DFT results

Formula	Symmetry	Case	experiment	Method	Remark	Result
Cd4As2S	P3m1	-3% biaxial strain in the (0001) plane	-	DFT (r2SCAN)	-	calculated band gap E<sub>g</sub> 0.0 eV
HfTaC	#156	-	-	DFT (PBE)	-	density of states within about 0.2 eV of the Fermi energy 0.955 states/eV per atom; average Fermi velocity 2.923 10⁵ m/s
WMoS<sub>4</sub>	-	2D slab	-	HSEsol	-	E<sub>vac</sub> − E<sub>CBM</sub> 3.9 eV
NbV3Si3Ge	Pm	-	-	DFT (PBE)	doubtful: it includes the strain energy of another functional's geometry	heat of formation -0.3 eV/atom
NbTiRu2O8	P2/m	-	-	DFT (PBEsol)	-	D<sub>calc</sub> 6.067 g/cm³; average nearest-neighbor distance 1.968 Å; lattice parameter a 4.597 Å; unit cell dimension b 3.059 Å; c 9.167 Å; β (conventional cell) 90.42 degrees
Si<sub>3</sub>C<sub>5</sub>	-	2D slab, in-plane ε<sub>xx</sub> = ε<sub>yy</sub> = +1.6%	-	Tersoff (force field)	-	E<sub>strain</sub> 10.76 meV per atom; average in-plane stress σ<sub>2D</sub> (+ tensile, − compressive) 5.218 N/m
SnRuAs2	R3m	at 2 GPa	-	TPSS	-	density of states within about 0.2 eV of the Fermi energy 0.585 states/eV per atom; average Fermi velocity 4.777 10⁵ m/s
rock-salt PbSe	-	at p = 2 GPa	PbSe (rocksalt, Fm-3m) at ambient pressure: smallest direct gap 0.29 eV (300 K, direct)	LDA (VWN)	-	calculated E<sub>g</sub> (direct) 0.161 eV